Calculations on perovskite SrZrO3:Zn (1 Zn_Sr per 8 f.u.) (stress-free, space group Pm, pseudocubic axes a ≤ b ≤ c, single domain at 0 K and fixed strain) with DFT (PBEsol) (remark: the same calculation in r2SCAN+rVV10 missed its lab check; the cell is polar, so this may be a frozen ferroelectric's response; its force constants are noisier than usual) yield an average static dielectric constant of 32.5, a static k-value in the a direction of 33.2, a total (electronic + ionic) dielectric constant along b of 33.1 and an εc(0) of 31.1.

With DFT (PBEsol), we obtain for tetragonal (P42/nmc) Hf0.5Zr0.5O2 with N on 3.12% of the anion sites and compensating vacancies on 1.56% of the O sites (clamped to the polar phase's (111) plane at +2% biaxial strain, in its own lowest orientation, one quasi-random Hf16Zr16O61N2 cell) (remark: the same calculation in r2SCAN+rVV10 missed its lab check; the tetragonal cell is distorted, and is tetragonal only on average; linear only in small fields) a mean strain-clamped static permittivity, electronic plus ionic of 31.6, an out-of-plane static dielectric constant (constant strain, fourfold axis ~55° from the surface normal) of 27.0, a smallest principal static relative permittivity, strain-clamped of 21.6, an intermediate principal static dielectric constant at constant strain of 32.2 and a largest principal low-frequency dielectric constant, clamped (fixed strain) of 41.0.

With hybrid DFT (HSE06), we obtain for P42/nmc tetragonal HfO2:(La,H), La on 3.12% of cation sites, H on 1.56% of anion sites (stress-free, one quasi-random Hf31LaO63H cell) (remark: the same calculation in r2SCAN+rVV10 missed its lab check; the tetragonal cell is distorted, and is tetragonal only on average; the cell is held, and may deform if free; linear only in small fields; functionals disagree widely) a mean strain-clamped static permittivity, electronic plus ionic of 65.1, a smallest principal static relative permittivity, strain-clamped of 18.8, an intermediate principal static dielectric constant at constant strain of 76.2 and a largest principal low-frequency dielectric constant, clamped (fixed strain) of 100.2.

With DFT-LDA, we obtain for monoclinic (P21/c) HfO2 with Ho on 18.8% of the cation sites and compensating vacancies on 4.69% of the O sites (stress-free, one quasi-random Hf26Ho6O61 cell) a mean strain-clamped static permittivity, electronic plus ionic of 16.7, a smallest principal static relative permittivity, strain-clamped of 14.9, an intermediate principal static dielectric constant at constant strain of 17.1 and a largest principal low-frequency dielectric constant, clamped (fixed strain) of 18.2.

With r2SCAN+rVV10 with PBEsol's Born charges and ε∞, we obtain for Ruddlesden-Popper Sr4Zr3O10 ((001) film at -2% biaxial strain, space group P21/c, the ideal Ruddlesden-Popper cell's axes a ≤ b, single domain at 0 K and fixed strain) (remark: not checked against measurements; the Ruddlesden-Popper cell can't hold tilts that may lower it) an average static dielectric constant of 28.3, a static relative permittivity along the film normal of 22.7, a static k-value in the a direction of 31.0, a total (electronic + ionic) dielectric constant along b of 31.0 and an εc(0) of 22.7.

With r2SCAN+rVV10 with PBEsol's Born charges and ε∞, we obtain for perovskite (SrZrO3)_8 containing 1 Zr-site Al and 1 O-site F (lowest arrangement found, stress-free, space group P1, pseudocubic axes a ≤ b ≤ c, single domain at 0 K and fixed strain) (remark: this method missed its lab check; the cell is polar, so this may be a frozen ferroelectric's response) an average static dielectric constant of 33.4, a static k-value in the a direction of 32.3, a total (electronic + ionic) dielectric constant along b of 31.3 and an εc(0) of 36.6.

Calculations on tetragonal P42/nmc ZrO2 with Ca and Nb substituting 6.25% and 12.5% of the cations, respectively (stress-free, one quasi-random Zr26Nb4Ca2O64 cell) with hybrid DFT (HSE06) (remark: the same calculation in r2SCAN+rVV10 missed its lab check; the tetragonal cell is distorted, and is tetragonal only on average; the cell is held, and may deform if free; linear only in small fields; functionals disagree widely) yield a mean strain-clamped static permittivity, electronic plus ionic of 40.3, a smallest principal static relative permittivity, strain-clamped of 19.1, an intermediate principal static dielectric constant at constant strain of 39.3 and a largest principal low-frequency dielectric constant, clamped (fixed strain) of 62.4.

With hybrid DFT (HSE06), we obtain for tetragonal P42/nmc ZrO2 with Ba and Ta substituting 6.25% and 12.5% of the cations, respectively (stress-free, one quasi-random Zr26Ta4Ba2O64 cell) (remark: the same calculation in r2SCAN+rVV10 missed its lab check; the tetragonal cell is distorted, and is tetragonal only on average) a mean strain-clamped static permittivity, electronic plus ionic of 31.4, a smallest principal static relative permittivity, strain-clamped of 30.1, an intermediate principal static dielectric constant at constant strain of 31.2 and a largest principal low-frequency dielectric constant, clamped (fixed strain) of 33.0.

With DFT-LDA, we obtain for polar orthorhombic (Pca21) HfO2 with La on 12.5% of the cation sites and compensating vacancies on 3.12% of the O sites, with the dopants filling adjacent cation planes in turn, normal to the polar phase's b axis (stress-free, Hf28La4O62 cell) a mean strain-clamped static permittivity, electronic plus ionic of 26.2, a static k value along the long a-axis at fixed strain of 22.4, a clamped static relative permittivity along b of 23.8 and an εc at fixed strain (static, polar axis) of 32.3.

Calculations on non-centrosymmetric orthorhombic Pca21 ZrO2 co-substituted with N on 1.56% of the anion positions and Cl on 1.56% of the anion positions (stress-free, Zr32O62NCl cell) with r2SCAN+rVV10 yield a mean strain-clamped static permittivity, electronic plus ionic of 25.4, a static k value along the long a-axis at fixed strain of 21.9, a clamped static relative permittivity along b of 26.9 and an εc at fixed strain (static, polar axis) of 27.5.

With DFT (PBEsol), we obtain for tetragonal (P42/nmc) ZrO2 with Al on 6.25% of the cation sites and Cl on 3.12% of the anion sites (stress-free, one quasi-random Zr30Al2O62Cl2 cell) (remark: the same calculation in r2SCAN+rVV10 missed its lab check) a mean strain-clamped static permittivity, electronic plus ionic of 54.2, a smallest principal static relative permittivity, strain-clamped of 19.3, an intermediate principal static dielectric constant at constant strain of 65.7 and a largest principal low-frequency dielectric constant, clamped (fixed strain) of 77.6.

Calculations on Ge-Ce co-doped m-Hf0.5Zr0.5O2 (P21/c), 6.25 cat% Ge and 6.25 cat% Ce (stress-free, one quasi-random Hf14Zr14Ge2Ce2O64 cell) with r2SCAN+rVV10 yield a mean strain-clamped static permittivity, electronic plus ionic of 19.9, a smallest principal static relative permittivity, strain-clamped of 17.0, an intermediate principal static dielectric constant at constant strain of 20.0 and a largest principal low-frequency dielectric constant, clamped (fixed strain) of 22.8.

With DFT (PBEsol), we obtain for Y,F-codoped monoclinic HfO2 (P21/c) with Y on 3.12% of cation sites and F on 1.56% of anion sites (stress-free, one quasi-random Hf31YO63F cell) a mean strain-clamped static permittivity, electronic plus ionic of 18.0, a smallest principal static relative permittivity, strain-clamped of 14.9, an intermediate principal static dielectric constant at constant strain of 18.7 and a largest principal low-frequency dielectric constant, clamped (fixed strain) of 20.5.

Calculations on perovskite (CaTiO3)_8 containing 1 Ca-site La and 1 Ti-site Sc (one quasi-random cell, stress-free, space group P1, pseudocubic axes a ≤ b ≤ c, single domain at 0 K and fixed strain) with r2SCAN+rVV10 with PBEsol's Born charges and ε∞ (remark: this method missed its lab check; the perovskite cell's tilts and polarity may come from its cation order; a very soft mode makes the permittivity uncertain along one axis; functionals disagree on how polar it is; the cell is polar, so this may be a frozen ferroelectric's response; r2SCAN+rVV10 overestimates undoped CaTiO3's permittivity) yield an average static dielectric constant of 321, a static k-value in the a direction of 640, a total (electronic + ionic) dielectric constant along b of 185 and an εc(0) of 136.

Calculations on tetragonal P42/nmc Hf0.5Zr0.5O2 with Y and V substituting 9.38% and 9.38% of the cations, respectively (stress-free, one quasi-random Hf13Zr13Y3V3O64 cell) with r2SCAN+rVV10 (remark: this method missed its lab check) yield a mean strain-clamped static permittivity, electronic plus ionic of 38.7, a smallest principal static relative permittivity, strain-clamped of 23.9, an intermediate principal static dielectric constant at constant strain of 39.9 and a largest principal low-frequency dielectric constant, clamped (fixed strain) of 52.3.

With hybrid DFT (HSE06), we obtain for Gd,F-codoped monoclinic Hf0.5Zr0.5O2 (P21/c) with Gd on 12.5% of cation sites and F on 6.25% of anion sites (stress-free, one quasi-random Hf14Zr14Gd4O60F4 cell) a mean strain-clamped static permittivity, electronic plus ionic of 17.7, a smallest principal static relative permittivity, strain-clamped of 15.3, an intermediate principal static dielectric constant at constant strain of 18.4 and a largest principal low-frequency dielectric constant, clamped (fixed strain) of 19.5.